Within DFT (r2SCAN), TiCuGe (space group Pnma) is found to have an occupation n_4p per Ge atom of 3.5 and an occupied Ge 4p band center relative to the Fermi level of -3.67 eV.
Within r²SCAN+U, Ti$_{3}$GeO$_{7}$ (space group P2$_{1}$/m, No. 11) is found to have an occupation n_2p per O atom of 4.9 and a VBM-referenced center of mass of the occupied O 2p partial DOS of -3.34 eV.
Within r²SCAN+rVV10, CsBa$_{2}$YBr$_{8}$ (space group P2/m, No. 10) is found to have an occupation n_5p per Cs atom of 6.0, a VBM-referenced center of mass of the occupied Cs 5p partial DOS of -6.46 eV, an occupation n_5p per Ba atom of 6.0, a VBM-referenced center of mass of the occupied Ba 5p partial DOS of -11.56 eV, an occupation n_4d per Y atom of 1.6 and an occupation n_4p per Br atom of 5.6.
Hf4O (space group Cmce) was studied in DFT (r2SCAN), where its occupation n_5d per Hf atom equals 2.9, its occupied Hf 5d band center relative to the Fermi level equals -1.82 eV, its occupation n_2p per O atom equals 4.8 and its occupied O 2p band center relative to the Fermi level equals -7.58 eV.
Y$_{6}$Sn$_{2}$BiSe$_{3}$ (space group C2/m, No. 12) was studied in r²SCAN+rVV10, where its occupation n_4d per Y atom equals 2.0, its occupied Y 4d band center relative to the Fermi level equals -2.94 eV, its occupation n_5s per Sn atom equals 1.3, its occupied Sn 5s band center relative to the Fermi level equals -7.38 eV, its occupation n_5p per Sn atom equals 3.2 and its occupied Sn 5p band center relative to the Fermi level equals -1.73 eV.
La$_{2}$Ni$_{3}$RuGa$_{4}$ (space group P-4m2, No. 115) was studied in DFT (r2SCAN), where its occupation n_4d per Ru atom equals 7.5, its occupied Ru 4d band center relative to the Fermi level equals -2.01 eV, its occupation n_4s per Ga atom equals 1.2, its occupied Ga 4s band center relative to the Fermi level equals -6.59 eV, its occupation n_4p per Ga atom equals 2.2 and its occupied Ga 4p band center relative to the Fermi level equals -2.77 eV.
Within DFT (r2SCAN), Y12InGa7 (space group I4/mcm) is found to have an occupation n_4s per Ga atom of 1.2, an occupied Ga 4s band center relative to the Fermi level of -6.08 eV, an occupation n_4p per Ga atom of 2.6 and an occupied Ga 4p band center relative to the Fermi level of -1.47 eV.
Within DFT (r2SCAN), Nb$_{2}$Pd$_{8}$Ge (space group Immm, No. 71) is found to have an occupation n_4p per Ge atom of 2.8 and an occupied Ge 4p band center relative to the Fermi level of -4.41 eV.